Computed values

r2SCAN predicts that the (120) facet of Zn₂Hf₂GeSi (Pmn2₁, No. 31) (slab: large) has a H adsorption energy (r2SCAN) of -0.34 eV.

r2SCAN predicts that the (10-10) facet of PbPt₂NiSb₂ (P6₃/mmc, No. 194) has a H adsorption energy (r2SCAN) of -0.37 eV, a S adsorption energy (r2SCAN) of -0.49 eV and an E_ads(H) − E_ads(S) (r2SCAN) of 0.12 eV.

r2SCAN gives the (001) facet of Be₂Cu₂Ni (I4/mmm, No. 139) (slab: large) a H adsorption energy (r2SCAN) of -0.38 eV, a ΔE_ads(CH₃) at the r²SCAN level of 0.78 eV and a r2SCAN adsorption energy of H relative to that of CH₃ of -1.16 eV.

r2SCAN gives the (100) facet of Sc₃LiO₄ (I4/mmm, No. 139) (slab: large) a H adsorption energy (r2SCAN) of -0.86 eV.

r2SCAN gives the (001) facet of SnIn₂Rh₂ (P2₁/m, No. 11) (slab: large) a H adsorption energy (r2SCAN) of -0.37 eV, a S adsorption energy (r2SCAN) of -0.83 eV and an E_ads(H) − E_ads(S) (r2SCAN) of 0.46 eV.

r2SCAN gives the (001) facet of Hg₄CuZr₅ (P4/n, No. 85) (slab: large) a H adsorption energy (r2SCAN) of -0.19 eV, a ΔE_ads(OH) at the r²SCAN level of -0.18 eV and a r2SCAN adsorption energy of H relative to that of OH of -0.02 eV.

r2SCAN predicts that the (010) surface of Ti2Nb2W2HgBi (Cmcm) (slab: large) has a H adsorption energy (r2SCAN) of 0.43 eV.

r2SCAN predicts that the (0001) facet of TaTi₂C₂Sb₂ (R-3m, No. 166) (slab: large) has a H adsorption energy (r2SCAN) of 1.12 eV.

r2SCAN gives the (103) facet of Ga₂ZnPt₃ (P4/mmm, No. 123) (slab: large) a H adsorption energy (r2SCAN) of -0.19 eV, a ΔE_ads(CH₃) at the r²SCAN level of 0.77 eV and a r2SCAN adsorption energy of H relative to that of CH₃ of -0.96 eV.

r2SCAN gives the (001) surface of Li3Cu4Te4 (P4mm) (slab: large) a H adsorption energy (r2SCAN) of 0.33 eV.

r2SCAN gives the (0001) facet of Al₇Nb₂Ta₄ (R-3m, No. 166) (slab: large) a H adsorption energy (r2SCAN) of -0.57 eV.

r2SCAN gives the (10-10) facet of GaPt (P6₃/mmc, No. 194) a H adsorption energy (r2SCAN) of -0.24 eV, a S adsorption energy (r2SCAN) of 0.01 eV and an E_ads(H) − E_ads(S) (r2SCAN) of -0.25 eV.